ordered NbWS₀.₅Te₃.₅ (P3m1, No. 156), neutral Nb-on-W antisite (next to 3 S and 3 Te), 36-atom cell, from the pure elements | MACE-MPA-0 (machine-learned potential) (remark: doubtful: it includes the strain energy of another functional's geometry) | defect formation enthalpy ΔHf -1.50 eV